## gaseous InMe3(PMe3)
PBE0-D3(BJ) results
interatomic distance between the central indium atom and the carbon atom of the ligand: 2.184 Å
interatomic distance between the central indium atom and the phosphorus atom of the ligand: 2.715 Å
IAO charge on the central In: 0.76 e
q(In) of the central atom from Bader analysis: 1.20 e